{"compound": "Ac₃N₂", "space_group": "R-3m", "method": "r²SCAN", "formation energy [eV per atom]": -1.00}
{"compound": "Ho₈Cr₇SbO₃₂", "space_group": "I222", "method": "r2SCAN+U", "formation energy [eV per atom]": -2.79}